Computed values

crystal; case; method; remark; result
first intermediate in the aqueous cleavage of the Si-O bond of Si(OSiH3)3-OH (a cluster model of SiO2) by HF2⁻ with NH4⁺; "3 further explicit waters, etchant at 1 mol/L, its parts already together, associative path; at this point: adduct"; ωB97M-V/SMD//B3LYP-D4; -; "Wiberg bond order between the central Si and the leaving O 0.72; partial charge on the central Si from IAO population analysis 1.89 e; IAO atomic charge on the departing O atom -0.90 e; Si-F Wiberg bond order (new bond) 0.46"
Au_S in free-standing monolayer 1T-HfS₂; -; rev-vdW-DF2; "depends on the cell's size; not checked against measurements"; formation energy when neutral (from fcc Au and α-S) 2.52 eV